1. crystalline Hf3Al electrode on Al2O3: r²SCAN (remark: a learned potential made the glass; this method failed its lab check) effective work function 3.366 eV
2. crystalline Zr3MoN4 electrode on ZrO2, with 7 interfacial O atoms per nm²: r²SCAN (remark: a learned potential made the glass; this method failed its lab check) effective work function 4.474 eV
3. Hf3Al electrode on ZrO2: r²SCAN (remark: a learned potential made the glass; this method failed a lab check: effective work function on HfO₂) effective work function 3.707 eV
4. Zn3Pt electrode on HfO2: r²SCAN (remark: a learned potential made the glass; this method failed a lab check: effective work function on HfO₂) effective work function 4.017 eV
5. crystalline Mo3Ni electrode on ZrO2, with 2 interfacial O atoms per nm²: r²SCAN (remark: a learned potential made the glass; this method failed its lab check) effective work function 4.210 eV
6. crystalline Mo3W electrode on Al2O3, with 2 interfacial O atoms per nm²: r²SCAN (remark: a learned potential made the glass; this method failed its lab check) effective work function 4.374 eV
7. crystalline HfNbN2 electrode on HfO2, with 4.5 interfacial O atoms per nm²: r²SCAN (remark: a learned potential made the glass; this method failed its lab check) effective work function 4.420 eV
8. crystalline Zr3Ti on amorphous Al2O3 with 2 O/nm² between them: r²SCAN (remark: a learned potential made the glass; this method failed its lab check) effective work function 3.789 eV
9. largely disordered CrY electrode on Al2O3: r²SCAN (remark: a learned potential made the glass; this method failed its lab check) effective work function 3.247 eV
10. crystalline Ti3Ta electrode on Al2O3, with 4.5 interfacial O atoms per nm²: r²SCAN (remark: a learned potential made the glass; this method failed its lab check) effective work function 3.926 eV
11. crystalline TiZrC2 electrode on HfO2: r²SCAN (remark: a learned potential made the glass; this method failed its lab check) effective work function 4.629 eV
12. Ru3Sr electrode on HfO2: r²SCAN (remark: a learned potential made the glass; this method failed a lab check: effective work function on HfO₂) effective work function 3.243 eV
13. crystalline W3HfN4 electrode on ZrO2: r²SCAN (remark: a learned potential made the glass; this method failed its lab check) effective work function 4.220 eV
14. Be3Tl on amorphous ZrO2: r²SCAN (remark: a learned potential made the glass; this method failed a lab check: effective work function on HfO₂) effective work function 3.642 eV
15. crystalline Cr3Ag on amorphous ZrO2: r²SCAN (remark: a learned potential made the glass; this method failed its lab check) effective work function 3.858 eV
16. crystalline MoNbC2 electrode on HfO2: r²SCAN (remark: a learned potential made the glass; this method failed its lab check) effective work function 4.255 eV
17. Ba3Ir on amorphous Al2O3: r²SCAN (remark: a learned potential made the glass; this method failed a lab check: effective work function on HfO₂) effective work function 3.276 eV
18. crystalline HfAlN2 electrode on ZrO2, with 7 interfacial O atoms per nm²: r²SCAN (remark: a learned potential made the glass; this method failed its lab check) effective work function 5.367 eV
19. W3Sc on amorphous ZrO2: r²SCAN (remark: a learned potential made the glass; this method failed a lab check: effective work function on HfO₂) effective work function 3.683 eV
20. largely disordered Mg3Tl electrode on Al2O3, with 4.5 interfacial O atoms per nm²: r²SCAN (remark: a learned potential made the glass; this method failed its lab check) effective work function 3.064 eV
21. Os3Pt on amorphous ZrO2: r²SCAN (remark: a learned potential made the glass; this method failed a lab check: effective work function on HfO₂) effective work function 4.596 eV
22. AgIr electrode on HfO2: r²SCAN (remark: a learned potential made the glass; this method failed a lab check: effective work function on HfO₂) effective work function 4.091 eV
23. largely disordered BePt electrode on ZrO2, with 2 interfacial O atoms per nm²: r²SCAN (remark: a learned potential made the glass; this method failed its lab check) effective work function 4.496 eV
24. MnTi electrode on Al2O3: r²SCAN (remark: a learned potential made the glass; this method failed a lab check: effective work function on HfO₂) effective work function 3.620 eV
25. largely disordered Cu3Zr electrode on ZrO2, with 7 interfacial O atoms per nm²: r²SCAN (remark: a learned potential made the glass; this method failed its lab check) effective work function 3.934 eV
26. crystalline Zn electrode on Al2O3, with 2 interfacial O atoms per nm²: r²SCAN (remark: a learned potential made the glass; this method failed its lab check) effective work function 4.372 eV
27. largely disordered Mg3Hf on amorphous Al2O3 with 7 O/nm² between them: r²SCAN (remark: a learned potential made the glass; this method failed its lab check) effective work function 3.397 eV
28. Ta3W electrode on HfSiO4: r²SCAN (remark: a learned potential made the glass; this method failed a lab check: effective work function on HfO₂) effective work function 4.196 eV
29. Zr3Pt electrode on Al2O3: r²SCAN (remark: a learned potential made the glass; this method failed a lab check: effective work function on HfO₂) effective work function 3.782 eV
30. PtW electrode on Al2O3: r²SCAN (remark: a learned potential made the glass; this method failed a lab check: effective work function on HfO₂) effective work function 4.692 eV
31. Zn3Ir electrode on ZrO2: r²SCAN (remark: a learned potential made the glass; this method failed a lab check: effective work function on HfO₂) effective work function 3.888 eV
32. largely disordered LaPt electrode on ZrO2, with 7 interfacial O atoms per nm²: r²SCAN (remark: a learned potential made the glass; this method failed its lab check) effective work function 3.770 eV